Calculated properties

DFT-PBE gives Hf2CSi (space group R-3m) (+2% biaxial strain in the (0001) plane) (remark: doubtful: the k-mesh, or the interpolation on it, may be too coarse) a N(E) within ~0.2 eV of EF of 0.385 states/eV per atom and an average Fermi velocity of 5.589 10⁵ m/s.
rev-vdW-DF2 predicts that tetragonal NbCrN (niobium chromium nitride) (space group #129) has a N(E) within ~0.2 eV of EF of 0.398 states/eV per atom.
DFT-PBE gives tetragonal Mn6IrPtN2 (manganese iridium platinum nitride) (space group #123) (remark: doubtful) a N(E) within ~0.2 eV of EF of 0.727 states/eV per atom, a spin polarization near the Fermi level of 25.04 % and a maximum site-projected spin moment of 3.281 Bohr magnetons.
DFT-PBEsol gives ZrSi3C2Ge2 (space group P3m1) (at 10 GPa) a N(E) within ~0.2 eV of EF of 0.311 states/eV per atom.
DFT-PBEsol gives monoclinic intermetallic CuZr (space group #8) ((010) plane strained biaxially by -2%) a N(E) within ~0.2 eV of EF of 1.013 states/eV per atom, a total energy per atom referenced to zero strain of 8.438 meV atom⁻¹ and a mean in-plane stress σ∥ (positive = tensile) of -3.982 GPa.
PW91 predicts that HfZrTi2Si4 (space group Pmmm) (at 12 GPa) has a N(E) within ~0.2 eV of EF of 0.490 states/eV per atom.
PW91 gives hexagonal TaNbS4 (tantalum niobium sulfide) (space group #187) a N(E) within ~0.2 eV of EF of 0.805 states/eV per atom.
DFT-r2SCAN gives monoclinic Zr2TaNbSi4 (zirconium tantalum niobium silicide) (space group #10) ((100) biaxial strain, ε∥ = +2%, ε⊥ = 0) a N(E) within ~0.2 eV of EF of 0.573 states/eV per atom, a total energy per atom referenced to zero strain of 12.71 meV atom⁻¹ and a mean in-plane stress σ∥ (positive = tensile) of 5.446 GPa.
DFT-PBE predicts that RhCo2Ni (space group Pmm2) has a N(E) within ~0.2 eV of EF of 1.015 states/eV per atom, an average Fermi velocity of 2.700 10⁵ m/s, a spin polarization near the Fermi level of -42.57 % and a maximum site-projected spin moment of 1.885 Bohr magnetons.
DFT-PBE gives monoclinic Co2InSb (cobalt indium antimonide) (space group #4) (P = 4 GPa) (remark: doubtful) a N(E) within ~0.2 eV of EF of 0.485 states/eV per atom.
DFT-PBEsol gives L12 NbRh3 a N(E) within ~0.2 eV of EF of 0.550 states/eV per atom, an average Fermi velocity of 5.309 10⁵ m/s, an orientationally averaged unscreened plasma frequency of 5.741 eV and a directionally averaged resistivity–mean free path product of 9.241 10⁻¹⁶ Ω m².
DFT-PBEsol gives NaCl-type GaAs a N(E) within ~0.2 eV of EF of 0.542 states/eV per atom and an average Fermi velocity of 9.468 10⁵ m/s.